Simulation summary

ScIn3S6 [R3] by r2SCAN+rVV10 -> B_0 87 GPa
Sc₅Sb₂Se [Pnma, no. 62] by r2SCAN+rVV10 -> modulus of rigidity (G) 46 GPa, elastic modulus 116 GPa